DFT results

Formula  Case  Method  Remark  Most stable charge state over the full E_F range of the a-In2O3 bandgap [e]
C_O near the a-HfO2/a-In2O3 interface  6.4 Å into the amorphous In2O3 from interface 1  TASK  one site in one model; shallow levels aren't counted; includes a wider rearrangement of the stack; a lower state of another sort isn't counted  6